Relaxed structures from a DFT study of Cl on C's site at the Si core of the basal 30° Shockley partial in SiC (P63mc)

They can include metastable forms and reference structures, such as a clean host or a free molecule. Learned potentials proposed many of the starting structures, and made any amorphous part.

The defect in the perfect supercell (C447ClSi448, charge +2, net moment 1 μB), relaxed in r2SCAN:
896
Lattice="18.6574 -20.1532 -1.5388 18.6574 20.1532 1.5388 0 0 12.3107" pbc="T T T"
Si 17.749 -17.614 -0.002
C 17.766 -15.734 0.002
Si 15.984 -15.105 0
Si 21.325 -15.103 -0.001
C 15.991 -13.223 0
C 21.324 -13.224 0.001
Si 14.212 -12.591 0
Si 19.546 -12.589 -0.001
Si 24.88 -12.59 0.001
C 14.215 -10.699 0
C 19.546 -10.699 0
C 24.876 -10.699 0.001
Si 10.662 -10.078 0
Si 15.992 -10.073 0
Si 21.323 -10.073 0
Si 26.654 -10.075 0
C 10.663 -8.189 0
C 15.992 -8.187 0
C 21.322 -8.187 0
C 26.652 -8.188 0
Si 7.113 -7.564 0
Si 12.44 -7.557 0
Si 17.769 -7.555 0
Si 23.099 -7.555 0
Si 28.428 -7.558 0
C 7.113 -5.666 0
C 12.44 -5.663 0.001
C 17.769 -5.662 0
C 23.099 -5.662 0
C 28.429 -5.664 0
Si 5.343 -5.052 -0.004
Si 10.666 -5.041 0
Si 15.994 -5.038 0
Si 21.322 -5.037 0
Si 26.65 -5.039 0
Si 31.977 -5.043 0
C 5.337 -3.155 0.002
C 10.665 -3.151 0.001
C 15.993 -3.15 0
C 21.322 -3.15 0
C 26.651 -3.151 0
C 31.982 -3.152 -0.001
Si 3.572 -2.541 -0.012
Si 8.894 -2.521 0
Si 14.219 -2.519 0.001
Si 19.546 -2.519 0
Si 24.873 -2.519 0
Si 30.199 -2.52 0
C 3.582 -0.63 -0.011
C 8.892 -0.625 0
C 14.217 -0.625 0.001
C 19.546 -0.625 0.001
C 24.874 -0.625 0
C 30.202 -0.625 0
C 35.485 -0.646 0.002
Si 10.673 0 0
Si 15.995 -0.001 0
Si 21.322 -0.001 0
Si 26.648 -0.001 0
C 15.101 -15.736 1.539
C 20.434 -15.74 1.538
Si 18.655 -15.102 1.538
C 13.326 -13.225 1.539
C 18.658 -13.223 1.539
C 23.99 -13.222 1.54
Si 16.878 -12.588 1.539
Si 22.214 -12.589 1.54
C 11.55 -10.701 1.539
C 16.881 -10.698 1.539
C 22.211 -10.699 1.539
Si 13.326 -10.075 1.539
Si 18.657 -10.072 1.539
Si 23.989 -10.073 1.54
C 7.998 -8.19 1.539
C 13.327 -8.188 1.539
C 18.658 -8.187 1.539
C 23.987 -8.188 1.539
C 29.317 -8.189 1.539
Si 9.777 -7.56 1.539
Si 15.105 -7.555 1.539
Si 20.434 -7.555 1.539
Si 25.764 -7.557 1.539
C 9.776 -5.664 1.539
C 15.105 -5.662 1.539
C 20.434 -5.662 1.539
C 25.764 -5.663 1.539
C 31.094 -5.665 1.539
Si 8.004 -5.044 1.539
Si 13.33 -5.039 1.539
Si 18.658 -5.037 1.539
Si 23.986 -5.038 1.539
Si 29.314 -5.041 1.539
C 8.002 -3.152 1.54
C 13.329 -3.15 1.54
C 23.987 -3.15 1.539
C 29.316 -3.152 1.539
C 18.658 -3.15 1.539
Si 6.235 -2.526 1.54
Si 11.556 -2.52 1.54
Si 16.882 -2.519 1.539
Si 22.209 -2.519 1.539
Si 27.536 -2.52 1.539
Si 32.858 -2.522 1.539
Cl 0.887 -0.626 1.531
C 6.234 -0.625 1.541
C 11.554 -0.625 1.54
C 16.881 -0.625 1.539
C 22.21 -0.625 1.539
C 27.538 -0.625 1.539
C 32.867 -0.625 1.541
Si 8.02 0.002 1.54
Si 13.333 -0.001 1.54
Si 18.658 -0.001 1.539
Si 23.985 -0.001 1.539
Si 29.31 0 1.538
Si 34.625 0.013 1.534
Si 3.022 0.124 1.542
C 2.685 1.911 1.542
C 8.004 1.889 1.54
C 13.329 1.888 1.539
C 18.658 1.887 1.539
C 23.986 1.887 1.539
C 29.314 1.888 1.539
C 34.645 1.891 1.538
Si 9.785 2.522 1.54
Si 15.107 2.518 1.539
Si 20.434 2.517 1.539
Si 25.761 2.518 1.539
Si 31.086 2.522 1.538
Si 4.491 2.558 1.54
C 4.449 4.429 1.54
C 9.776 4.415 1.54
C 15.104 4.413 1.539
C 20.434 4.412 1.539
C 25.764 4.413 1.539
C 31.094 4.415 1.539
Si 8.004 5.044 1.54
Si 13.329 5.036 1.539
Si 18.658 5.033 1.539
Si 23.987 5.035 1.539
Si 29.314 5.039 1.539
C 7.997 6.928 1.54
C 13.326 6.925 1.539
C 18.657 6.924 1.539
C 23.988 6.924 1.539
C 29.318 6.926 1.539
Si 11.551 7.557 1.539
Si 16.88 7.551 1.539
Si 22.212 7.551 1.539
Si 27.541 7.556 1.539
C 16.879 9.448 1.539
C 22.212 9.448 1.539
C 11.549 9.451 1.539
C 27.543 9.451 1.539
Si 13.325 10.071 1.539
Si 18.656 10.062 1.538
Si 23.991 10.067 1.538
C 13.325 11.962 1.539
C 18.656 11.957 1.538
C 23.991 11.959 1.537
Si 15.099 12.586 1.539
Si 20.436 12.571 1.536
C 15.101 14.486 1.539
C 20.436 14.475 1.537
Si 18.645 15.052 1.521
C 18.648 16.973 1.525
Si 16.858 17.618 1.537
C 18.651 -18.242 1.552
Si 20.446 -17.618 1.558
Si 17.744 -17.595 3.11
C 17.765 -15.723 3.081
Si 15.981 -15.102 3.079
Si 21.326 -15.106 3.081
C 15.99 -13.221 3.078
C 21.323 -13.225 3.077
Si 14.211 -12.59 3.078
Si 19.547 -12.588 3.078
Si 24.88 -12.59 3.08
C 14.215 -10.699 3.078
C 19.546 -10.698 3.077
C 24.877 -10.699 3.078
Si 10.662 -10.078 3.078
Si 15.992 -10.073 3.078
Si 21.323 -10.072 3.078
Si 26.654 -10.075 3.078
C 10.663 -8.189 3.078
C 15.992 -8.187 3.078
C 21.323 -8.187 3.078
C 26.652 -8.188 3.078
Si 7.113 -7.564 3.079
Si 12.44 -7.557 3.078
Si 17.769 -7.554 3.078
Si 23.099 -7.555 3.078
Si 28.428 -7.559 3.078
C 7.112 -5.666 3.079
C 12.44 -5.663 3.078
C 17.769 -5.662 3.078
C 23.099 -5.662 3.078
C 28.429 -5.664 3.078
Si 5.343 -5.051 3.082
Si 10.666 -5.041 3.079
Si 15.994 -5.038 3.078
Si 21.322 -5.037 3.078
Si 26.65 -5.039 3.078
Si 31.976 -5.045 3.078
C 5.337 -3.155 3.078
C 10.665 -3.151 3.079
C 15.993 -3.15 3.078
C 21.322 -3.15 3.078
C 26.651 -3.151 3.078
C 31.981 -3.153 3.078
Si 3.573 -2.539 3.091
Si 8.894 -2.521 3.079
Si 14.219 -2.519 3.078
Si 19.546 -2.519 3.078
Si 24.873 -2.519 3.078
Si 30.198 -2.521 3.078
C 3.585 -0.63 3.098
C 8.892 -0.625 3.081
C 14.217 -0.625 3.078
C 19.546 -0.625 3.078
C 24.874 -0.625 3.078
C 30.201 -0.626 3.077
C 35.513 -0.631 3.09
Si 5.393 0.007 3.099
Si 10.673 0 3.079
Si 15.995 -0.001 3.078
Si 21.322 -0.001 3.078
Si 26.648 -0.001 3.077
Si 31.967 0.002 3.076
C 5.344 1.892 3.082
C 10.666 1.888 3.079
C 15.993 1.887 3.078
C 21.322 1.887 3.078
C 26.651 1.887 3.078
C 31.979 1.888 3.078
Si 7.129 2.528 3.082
Si 12.445 2.519 3.079
Si 17.77 2.517 3.078
Si 23.098 2.517 3.078
Si 28.424 2.52 3.077
Si 33.746 2.529 3.079
C 7.112 4.417 3.079
C 12.44 4.413 3.078
C 17.769 4.412 3.078
C 23.099 4.413 3.078
C 28.429 4.414 3.077
Si 10.666 5.039 3.079
Si 15.993 5.034 3.078
Si 21.322 5.034 3.078
Si 26.651 5.036 3.078
Si 31.977 5.042 3.078
Si 5.341 5.051 3.084
C 10.662 6.926 3.078
C 15.992 6.924 3.078
C 21.323 6.924 3.078
C 26.653 6.925 3.078
Si 19.546 7.55 3.078
Si 8.887 7.56 3.079
Si 14.215 7.553 3.078
Si 24.877 7.553 3.078
Si 30.205 7.559 3.078
C 14.213 9.449 3.078
C 19.546 9.448 3.078
C 24.878 9.45 3.078
C 8.884 9.453 3.078
Si 10.661 10.075 3.078
Si 15.989 10.065 3.078
Si 21.325 10.063 3.078
Si 26.655 10.072 3.078
C 15.989 11.958 3.078
C 21.326 11.957 3.078
Si 12.435 12.592 3.078
Si 17.764 12.571 3.078
Si 23.109 12.575 3.078
C 17.765 14.475 3.078
C 23.115 14.476 3.078
Si 21.346 15.049 3.078
Si 15.981 15.098 3.079
C 15.988 16.998 3.08
C 21.343 16.973 3.079
Si 19.546 17.26 3.079
Si 37.138 0.124 3.382
C 18.654 -18.26 4.619
Si 20.435 -17.622 4.627
C 15.099 -15.734 4.616
C 20.433 -15.736 4.617
Si 18.657 -15.099 4.621
C 13.325 -13.224 4.616
C 18.658 -13.22 4.617
C 23.989 -13.225 4.617
Si 16.878 -12.587 4.617
Si 22.214 -12.59 4.617
C 11.55 -10.7 4.617
C 16.881 -10.697 4.616
C 22.211 -10.699 4.616
Si 13.326 -10.074 4.617
Si 18.657 -10.071 4.616
Si 23.988 -10.074 4.617
C 7.998 -8.19 4.617
C 13.327 -8.187 4.617
C 18.658 -8.186 4.617
C 23.987 -8.188 4.617
C 29.317 -8.19 4.617
Si 9.777 -7.56 4.617
Si 15.105 -7.555 4.617
Si 20.434 -7.554 4.617
Si 25.764 -7.557 4.617
C 9.776 -5.664 4.617
C 15.105 -5.662 4.617
C 20.434 -5.662 4.617
C 25.764 -5.663 4.617
C 31.093 -5.665 4.617
Si 8.004 -5.044 4.619
Si 13.33 -5.039 4.617
Si 18.658 -5.037 4.617
Si 23.986 -5.038 4.617
Si 29.313 -5.041 4.617
C 8.001 -3.153 4.617
C 13.329 -3.15 4.617
C 23.987 -3.15 4.617
C 29.316 -3.152 4.616
C 18.658 -3.15 4.617
Si 6.233 -2.526 4.623
Si 11.556 -2.52 4.618
Si 16.882 -2.519 4.617
Si 22.209 -2.519 4.617
Si 27.536 -2.52 4.617
Si 32.858 -2.526 4.618
C 0.892 -0.63 4.643
C 6.237 -0.628 4.63
C 11.554 -0.625 4.618
C 16.881 -0.625 4.617
C 22.21 -0.625 4.617
C 27.537 -0.625 4.616
C 32.854 -0.628 4.619
Si 2.679 0.016 4.636
Si 8.018 0.001 4.623
Si 13.333 -0.001 4.617
Si 18.659 -0.001 4.617
Si 23.985 -0.001 4.616
Si 29.308 0 4.616
Si 34.602 0.007 4.649
C 2.67 1.891 4.621
C 8.004 1.888 4.62
C 13.329 1.888 4.617
C 18.658 1.887 4.617
C 23.986 1.887 4.616
C 29.314 1.888 4.616
C 34.64 1.892 4.62
Si 4.457 2.53 4.624
Si 9.784 2.522 4.619
Si 15.107 2.518 4.617
Si 20.434 2.517 4.617
Si 25.761 2.518 4.616
Si 31.085 2.523 4.617
C 4.444 4.416 4.617
C 9.776 4.414 4.618
C 15.104 4.413 4.617
C 20.434 4.412 4.617
C 25.764 4.413 4.616
C 31.093 4.415 4.616
Si 8.003 5.042 4.619
Si 13.329 5.036 4.617
Si 18.658 5.033 4.617
Si 23.987 5.035 4.617
Si 29.314 5.039 4.616
C 7.997 6.928 4.617
C 13.326 6.925 4.617
C 18.657 6.924 4.617
C 23.988 6.925 4.617
C 29.318 6.927 4.617
Si 11.551 7.557 4.617
Si 16.88 7.551 4.617
Si 22.212 7.551 4.617
Si 27.541 7.556 4.617
C 16.88 9.448 4.617
C 22.212 9.448 4.617
C 11.549 9.451 4.617
C 27.543 9.451 4.617
Si 13.325 10.071 4.617
Si 18.657 10.062 4.618
Si 23.991 10.067 4.618
C 13.325 11.962 4.617
C 18.656 11.957 4.619
C 23.991 11.96 4.619
Si 15.098 12.585 4.618
Si 20.436 12.571 4.62
C 15.101 14.485 4.618
C 20.436 14.476 4.62
Si 18.645 15.049 4.635
C 18.647 16.972 4.634
Si 16.859 17.612 4.622
Si 17.759 -17.615 6.154
C 17.764 -15.729 6.153
Si 15.985 -15.103 6.155
Si 21.326 -15.106 6.157
C 15.991 -13.22 6.155
C 21.323 -13.223 6.155
Si 14.212 -12.59 6.155
Si 19.547 -12.586 6.156
Si 24.879 -12.592 6.156
C 14.215 -10.698 6.155
C 19.546 -10.697 6.155
C 24.876 -10.7 6.156
Si 10.662 -10.077 6.156
Si 15.991 -10.072 6.156
Si 21.323 -10.072 6.155
Si 26.653 -10.076 6.156
C 10.663 -8.189 6.156
C 15.992 -8.187 6.155
C 21.323 -8.187 6.156
C 26.652 -8.189 6.156
Si 7.111 -7.562 6.156
Si 12.44 -7.557 6.156
Si 17.769 -7.554 6.155
Si 23.099 -7.555 6.156
Si 28.427 -7.559 6.156
C 7.109 -5.664 6.156
C 12.44 -5.662 6.156
C 17.77 -5.662 6.156
C 23.099 -5.662 6.156
C 28.428 -5.664 6.155
Si 5.337 -5.046 6.158
Si 10.666 -5.041 6.156
Si 15.994 -5.038 6.156
Si 21.322 -5.037 6.156
Si 26.65 -5.039 6.156
Si 31.976 -5.045 6.156
C 5.333 -3.152 6.156
C 10.665 -3.151 6.156
C 15.993 -3.15 6.156
C 26.651 -3.151 6.155
C 31.98 -3.154 6.156
C 21.322 -3.15 6.156
Si 3.563 -2.522 6.163
Si 8.894 -2.521 6.157
Si 14.219 -2.519 6.156
Si 19.546 -2.519 6.156
Si 24.873 -2.519 6.155
Si 30.198 -2.521 6.156
C 3.557 -0.625 6.157
C 8.893 -0.626 6.159
C 14.218 -0.625 6.156
C 19.546 -0.625 6.156
C 24.873 -0.625 6.155
C 30.197 -0.626 6.155
C 35.531 -0.626 6.158
Si 5.343 0.003 6.162
Si 10.672 0 6.158
Si 15.995 -0.001 6.156
Si 21.322 -0.001 6.156
Si 26.647 -0.001 6.155
Si 31.963 0.002 6.16
Si 37.3 0.008 6.202
C 5.336 1.888 6.157
C 10.666 1.888 6.157
C 15.994 1.887 6.156
C 21.322 1.887 6.156
C 26.65 1.887 6.155
C 31.976 1.889 6.155
Si 7.118 2.523 6.158
Si 12.445 2.519 6.157
Si 17.771 2.517 6.156
Si 23.098 2.517 6.155
Si 28.423 2.52 6.154
Si 33.743 2.529 6.162
C 7.11 4.415 6.156
C 12.44 4.413 6.156
C 17.769 4.412 6.156
C 23.099 4.412 6.155
C 28.428 4.414 6.155
Si 5.337 5.044 6.158
Si 10.666 5.039 6.157
Si 15.993 5.034 6.156
Si 21.323 5.033 6.156
Si 26.651 5.037 6.155
Si 31.976 5.043 6.155
C 10.662 6.926 6.156
C 15.992 6.924 6.156
C 21.323 6.924 6.156
C 26.653 6.926 6.155
Si 8.887 7.559 6.156
Si 14.215 7.553 6.156
Si 19.546 7.55 6.156
Si 24.876 7.553 6.156
Si 30.204 7.559 6.155
C 14.214 9.449 6.156
C 19.546 9.448 6.156
C 24.878 9.45 6.156
C 8.884 9.452 6.156
Si 10.66 10.075 6.156
Si 15.989 10.066 6.156
Si 21.324 10.065 6.157
Si 26.655 10.072 6.156
C 15.989 11.958 6.157
C 21.325 11.959 6.158
Si 12.434 12.591 6.156
Si 17.764 12.574 6.161
Si 23.103 12.586 6.157
C 17.761 14.475 6.167
C 23.101 14.488 6.156
Si 15.98 15.101 6.159
Si 21.328 15.1 6.161
C 15.989 16.997 6.158
C 21.324 17.005 6.156
Si 19.549 17.614 6.173
C 18.663 -18.247 7.675
Si 20.434 -17.619 7.685
C 15.098 -15.732 7.69
C 20.435 -15.732 7.695
Si 18.655 -15.101 7.692
C 13.325 -13.224 7.694
C 18.658 -13.219 7.692
C 23.989 -13.225 7.695
Si 16.878 -12.587 7.694
Si 22.213 -12.589 7.694
C 11.55 -10.7 7.694
C 16.88 -10.697 7.694
C 22.211 -10.699 7.694
Si 13.326 -10.074 7.694
Si 18.657 -10.072 7.694
Si 23.988 -10.073 7.694
C 7.998 -8.19 7.694
C 13.327 -8.187 7.694
C 18.658 -8.186 7.694
C 23.987 -8.188 7.695
C 29.317 -8.19 7.695
Si 9.776 -7.559 7.695
Si 15.105 -7.555 7.694
Si 20.434 -7.555 7.694
Si 25.764 -7.556 7.695
C 9.775 -5.663 7.695
C 15.105 -5.662 7.695
C 20.434 -5.662 7.694
C 25.764 -5.663 7.695
C 31.092 -5.666 7.694
Si 8.002 -5.043 7.695
Si 13.33 -5.039 7.695
Si 18.658 -5.037 7.694
Si 23.986 -5.038 7.694
Si 29.313 -5.041 7.694
C 7.999 -3.152 7.695
C 13.329 -3.151 7.695
C 23.987 -3.15 7.694
C 29.315 -3.152 7.694
C 18.658 -3.15 7.695
Si 6.229 -2.522 7.695
Si 11.556 -2.52 7.695
Si 16.882 -2.519 7.695
Si 22.209 -2.519 7.694
Si 27.535 -2.52 7.694
Si 32.862 -2.523 7.694
C 0.891 -0.627 7.696
C 6.224 -0.626 7.695
C 11.555 -0.625 7.695
C 16.882 -0.625 7.695
C 22.21 -0.625 7.694
C 27.535 -0.626 7.694
C 32.861 -0.626 7.691
Si 2.669 0.004 7.698
Si 8.007 0 7.695
Si 13.333 -0.001 7.695
Si 18.659 -0.001 7.695
Si 23.985 -0.001 7.694
Si 29.306 0 7.694
Si 34.627 0.002 7.694
C 2.67 1.889 7.695
C 8 1.887 7.695
C 13.33 1.887 7.695
C 18.658 1.887 7.695
C 23.986 1.887 7.694
C 29.311 1.888 7.693
C 34.643 1.892 7.694
Si 4.45 2.525 7.695
Si 9.781 2.521 7.695
Si 15.107 2.518 7.695
Si 20.434 2.517 7.695
Si 25.761 2.518 7.694
Si 31.082 2.523 7.694
C 4.444 4.415 7.695
C 9.775 4.414 7.695
C 15.104 4.413 7.695
C 20.434 4.412 7.694
C 25.764 4.413 7.694
C 31.092 4.416 7.693
Si 8.001 5.041 7.695
Si 13.329 5.036 7.695
Si 18.658 5.033 7.695
Si 23.987 5.035 7.694
Si 29.313 5.039 7.694
C 7.997 6.927 7.695
C 13.327 6.925 7.695
C 18.657 6.924 7.695
C 23.988 6.925 7.694
C 29.318 6.927 7.694
Si 11.551 7.557 7.695
Si 16.88 7.551 7.695
Si 22.212 7.551 7.695
Si 27.541 7.556 7.694
C 16.88 9.448 7.695
C 22.212 9.449 7.695
C 11.549 9.451 7.695
C 27.543 9.452 7.694
Si 13.325 10.071 7.695
Si 18.657 10.065 7.696
Si 23.99 10.07 7.695
C 13.324 11.961 7.695
C 18.658 11.958 7.696
C 23.99 11.962 7.695
Si 15.098 12.586 7.696
Si 20.435 12.585 7.696
C 15.099 14.484 7.695
C 20.434 14.488 7.695
Si 18.655 15.1 7.701
C 18.653 16.997 7.696
Si 16.871 17.626 7.7
Si 17.745 -17.616 9.202
C 17.762 -15.725 9.224
Si 15.984 -15.103 9.23
Si 21.327 -15.104 9.231
C 15.989 -13.22 9.232
C 21.324 -13.223 9.233
Si 14.211 -12.59 9.233
Si 19.546 -12.588 9.232
Si 24.88 -12.59 9.232
C 14.215 -10.698 9.233
C 19.546 -10.698 9.233
C 24.876 -10.699 9.233
Si 10.662 -10.077 9.233
Si 15.991 -10.073 9.233
Si 21.323 -10.072 9.233
Si 26.653 -10.075 9.233
C 10.663 -8.189 9.233
C 15.992 -8.187 9.233
C 21.323 -8.187 9.233
C 26.652 -8.188 9.233
Si 7.111 -7.562 9.233
Si 12.44 -7.557 9.233
Si 17.769 -7.554 9.233
Si 23.099 -7.555 9.233
Si 28.428 -7.559 9.233
C 7.11 -5.665 9.233
C 12.44 -5.663 9.233
C 17.77 -5.662 9.233
C 23.099 -5.662 9.233
C 28.429 -5.664 9.233
Si 5.337 -5.046 9.232
Si 10.666 -5.041 9.233
Si 15.994 -5.038 9.233
Si 21.322 -5.037 9.233
Si 26.65 -5.039 9.233
Si 31.977 -5.044 9.232
C 5.334 -3.153 9.234
C 10.665 -3.151 9.234
C 21.322 -3.15 9.233
C 26.651 -3.151 9.233
C 31.98 -3.154 9.232
C 15.993 -3.15 9.234
Si 3.563 -2.523 9.23
Si 8.893 -2.521 9.233
Si 14.219 -2.519 9.234
Si 19.546 -2.519 9.233
Si 24.873 -2.519 9.233
Si 30.199 -2.52 9.232
C 3.56 -0.625 9.235
C 8.892 -0.626 9.232
C 14.218 -0.625 9.234
C 19.546 -0.625 9.233
C 24.874 -0.625 9.233
C 30.196 -0.626 9.23
C 35.522 -0.636 9.216
Si 5.342 0.003 9.229
Si 10.672 0 9.233
Si 15.995 -0.001 9.234
Si 21.322 -0.001 9.233
Si 26.647 -0.001 9.233
Si 31.963 0.001 9.228
Si 37.289 0.018 9.216
C 5.335 1.888 9.234
C 10.666 1.888 9.233
C 15.994 1.887 9.234
C 21.322 1.887 9.233
C 26.65 1.887 9.233
C 31.973 1.889 9.229
Si 7.117 2.523 9.233
Si 12.444 2.519 9.233
Si 17.771 2.517 9.233
Si 23.098 2.517 9.233
Si 28.423 2.52 9.233
Si 33.74 2.533 9.228
C 7.11 4.415 9.234
C 12.44 4.413 9.233
C 17.769 4.412 9.233
C 23.099 4.412 9.233
C 28.429 4.414 9.233
Si 5.337 5.044 9.232
Si 10.665 5.039 9.233
Si 15.993 5.035 9.233
Si 21.323 5.033 9.233
Si 26.651 5.037 9.233
Si 31.977 5.044 9.232
C 10.662 6.926 9.233
C 15.992 6.924 9.233
C 21.323 6.924 9.233
C 26.653 6.926 9.233
Si 8.887 7.559 9.233
Si 14.215 7.554 9.233
Si 19.546 7.55 9.233
Si 24.876 7.554 9.233
Si 30.204 7.559 9.233
C 14.214 9.45 9.233
C 19.547 9.448 9.233
C 8.884 9.452 9.233
C 24.878 9.45 9.233
Si 10.66 10.075 9.233
Si 15.99 10.068 9.234
Si 21.324 10.068 9.233
Si 26.655 10.073 9.233
C 15.99 11.96 9.233
C 21.324 11.961 9.233
Si 12.434 12.591 9.233
Si 17.766 12.584 9.234
Si 23.102 12.588 9.233
C 17.766 14.484 9.233
C 23.101 14.488 9.233
Si 15.985 15.103 9.232
Si 21.327 15.106 9.234
C 15.986 16.994 9.231
C 21.323 17.002 9.234
Si 19.546 17.629 9.236
C 0.917 -0.647 10.737
Si 34.618 0.015 10.741
C 18.661 -18.207 10.779
Si 20.442 -17.614 10.758
C 15.101 -15.733 10.772
C 20.438 -15.735 10.772
Si 18.653 -15.108 10.766
C 13.325 -13.224 10.772
C 18.657 -13.225 10.772
C 23.99 -13.222 10.772
Si 16.878 -12.589 10.771
Si 22.213 -12.589 10.771
C 11.55 -10.7 10.772
C 16.881 -10.699 10.772
C 22.211 -10.699 10.772
Si 13.326 -10.075 10.772
Si 18.657 -10.072 10.772
Si 23.988 -10.073 10.772
C 7.998 -8.19 10.771
C 13.327 -8.187 10.772
C 18.658 -8.187 10.772
C 23.987 -8.188 10.772
C 29.317 -8.189 10.772
Si 9.777 -7.56 10.772
Si 15.105 -7.555 10.772
Si 20.434 -7.555 10.772
Si 25.764 -7.556 10.772
C 9.776 -5.664 10.772
C 15.105 -5.662 10.772
C 20.434 -5.662 10.772
C 25.764 -5.663 10.772
C 31.094 -5.665 10.772
Si 8.003 -5.044 10.771
Si 13.33 -5.039 10.772
Si 18.658 -5.037 10.772
Si 23.986 -5.038 10.772
Si 29.314 -5.041 10.772
C 8.001 -3.153 10.773
C 13.329 -3.15 10.772
C 23.987 -3.15 10.772
C 29.316 -3.152 10.772
C 18.658 -3.15 10.772
Si 6.232 -2.526 10.768
Si 11.556 -2.52 10.772
Si 16.882 -2.519 10.772
Si 22.21 -2.519 10.772
Si 27.536 -2.52 10.772
Si 32.861 -2.52 10.768
C 6.235 -0.628 10.763
C 11.554 -0.625 10.772
C 16.882 -0.625 10.773
C 22.21 -0.625 10.772
C 27.538 -0.625 10.772
C 32.853 -0.625 10.762
Si 2.674 0.013 10.758
Si 8.017 0.001 10.768
Si 13.333 -0.001 10.772
Si 18.659 -0.001 10.772
Si 23.985 -0.001 10.772
Si 29.31 0 10.771
C 2.667 1.89 10.771
C 8.003 1.888 10.771
C 13.329 1.888 10.772
C 18.658 1.887 10.772
C 23.986 1.887 10.772
C 29.314 1.888 10.772
C 34.624 1.904 10.766
Si 4.453 2.529 10.767
Si 9.784 2.522 10.771
Si 15.107 2.518 10.772
Si 20.434 2.517 10.772
Si 25.761 2.518 10.772
Si 31.086 2.522 10.771
C 4.445 4.417 10.773
C 9.775 4.414 10.772
C 15.104 4.413 10.772
C 20.434 4.412 10.772
C 25.764 4.413 10.772
C 31.094 4.415 10.771
Si 8.003 5.042 10.771
Si 13.329 5.036 10.772
Si 18.658 5.033 10.772
Si 23.987 5.035 10.772
Si 29.315 5.039 10.772
C 7.997 6.928 10.772
C 13.326 6.925 10.772
C 18.657 6.924 10.772
C 23.988 6.925 10.772
C 29.318 6.927 10.772
Si 11.551 7.557 10.772
Si 16.88 7.552 10.772
Si 22.212 7.551 10.772
Si 27.541 7.556 10.772
C 16.88 9.448 10.772
C 22.212 9.449 10.771
C 11.549 9.451 10.772
C 27.543 9.451 10.772
Si 13.325 10.072 10.772
Si 18.657 10.065 10.771
Si 23.99 10.069 10.771
C 13.324 11.962 10.772
C 18.658 11.958 10.771
C 23.99 11.962 10.771
Si 15.098 12.587 10.771
Si 20.435 12.584 10.771
C 15.099 14.485 10.771
C 20.434 14.486 10.772
Si 18.656 15.101 10.767
C 18.654 16.995 10.773
Si 16.87 17.625 10.766
Si 37.013 0.219 11.796
Si 5.39 0.007 12.295
Si 31.972 0.002 12.306
C 5.343 1.892 12.309
C 10.666 1.888 12.311
C 15.993 1.887 12.311
C 21.322 1.887 12.311
C 26.651 1.887 12.311
C 31.977 1.888 12.312
Si 7.128 2.527 12.309
Si 12.445 2.519 12.311
Si 17.77 2.517 12.311
Si 23.098 2.517 12.311
Si 28.424 2.52 12.31
Si 33.743 2.532 12.304
C 7.112 4.417 12.311
C 12.44 4.413 12.311
C 17.769 4.412 12.311
C 23.099 4.413 12.311
C 28.429 4.414 12.31
Si 10.666 5.039 12.311
Si 15.993 5.034 12.311
Si 21.323 5.033 12.311
Si 26.651 5.036 12.311
Si 31.978 5.043 12.31
Si 5.34 5.05 12.306
C 10.662 6.926 12.311
C 15.992 6.924 12.311
C 21.323 6.924 12.311
C 26.653 6.925 12.311
Si 8.887 7.56 12.311
Si 14.215 7.554 12.311
Si 19.546 7.55 12.311
Si 24.877 7.553 12.31
Si 30.205 7.559 12.311
C 14.213 9.449 12.311
C 19.546 9.448 12.311
C 24.878 9.449 12.31
C 8.884 9.453 12.311
Si 10.66 10.075 12.311
Si 15.989 10.066 12.311
Si 21.324 10.065 12.31
Si 26.655 10.072 12.31
C 15.989 11.959 12.31
C 21.325 11.958 12.309
Si 12.435 12.592 12.311
Si 17.764 12.575 12.306
Si 23.104 12.585 12.31
C 17.761 14.475 12.3
C 23.103 14.485 12.311
Si 15.981 15.103 12.307
Si 21.33 15.097 12.306
C 15.989 16.996 12.309
C 21.327 16.998 12.312
Si 19.555 17.618 12.297
